orthorhombic BaCaCdP₂ in Cmc2₁ / PBEsol+D3 / orientationally averaged effective hole mass (harmonic average) 0.281 m_e
orthorhombic Cs₂Na₂ZrSe₄ in C222 / DFT (PBEsol) / orientationally averaged effective hole mass (harmonic average) 1.286 m_e
orthorhombic GeH₃BrClF in Pnma / r2SCAN+D3(BJ) / orientationally averaged effective hole mass (harmonic average) 2.623 m_e
Sc5GaN6 in C2/m, +3% biaxial strain in the (001) plane / SCAN / orientationally averaged effective hole mass (harmonic average) 0.415 m_e